Computed values

Compound; Space group; Case; Method; Remark; Result
rhombohedral indium gallium zinc oxide; R3m; Rh incorporated on the In sublattice, 1 × 10²⁰ neutral defects per cm³, ordered configuration, averaged over crystal directions; PBEsol (partly with r2SCAN force constants) + T-matrix and Boltzmann transport; "the same calculation in r2SCAN missed its lab check; the real, disordered material conducts heat much less well"; "lattice thermal conductivity at 300 K with defect scattering from the mass difference only 22.7 W/(m K); lattice thermal conductivity κ_L at 300 K including only the force-constant perturbation of the defect 21.6 W/(m K)"
3C-silicon carbide; F-43m; Cu incorporated on the C sublattice, q = +2, S = 1/2, no scattering by free electrons or holes; r2SCAN + T-matrix and Boltzmann transport; "this method missed its lab check on dopants that give free carriers; the defect's scattering is probably a little low; leaves out scattering by the defect's spin or reorientation; may not be converged in the phonon mesh; rough, as its electronic state depends on the k-points"; "κ_L at 300 K with 1 × 10¹⁷ defects/cm³ 500 W/(m K); lattice thermal conductivity at 300 K for a defect concentration of 1 × 10¹⁸ cm⁻³ 467 W/(m K); lattice thermal conductivity at 300 K for a defect concentration of 1 × 10¹⁹ cm⁻³ 337 W/(m K); lattice thermal conductivity (LTC) with 1 × 10^20 defects/cm^3 at T = 300 K 142 W/(m K)"
BN; F-43m; interstitial Si, charge +2, no free-carrier scattering, 1e20 defects/cm³; HSE06 (partly with r2SCAN force constants) + T-matrix and Boltzmann transport; "the same calculation in r2SCAN missed its lab check on dopants that give free carriers; the defect's scattering is probably a little low; from a small supercell, whose images affect the defect strongly"; κ_lat at 300 K with defect-induced IFC changes alone (defect mass set to zero) 260 W/(m K)
zincblende GeSi; -; O incorporated on the Ge sublattice, charge state -1, 1 unpaired e⁻, O relaxed off-site like an interstitial next to a vacancy, ordered model, free-carrier scattering excluded; HSE06 (partly with r2SCAN force constants) + T-matrix and Boltzmann transport; "the same calculation in r2SCAN missed its lab check on dopants that give free carriers; leaves out scattering by the defect's spin or reorientation; from a small supercell, whose images affect the defect strongly; the real, disordered material conducts heat much less well"; "κ_L at 300 K with 1 × 10¹⁷ defects/cm³ 132 W/(m K); lattice thermal conductivity at 300 K for a defect concentration of 1 × 10¹⁸ cm⁻³ 122 W/(m K); lattice thermal conductivity at 300 K for a defect concentration of 1 × 10¹⁹ cm⁻³ 83.6 W/(m K); lattice thermal conductivity (LTC) with 1 × 10^20 defects/cm^3 at T = 300 K 33.9 W/(m K)"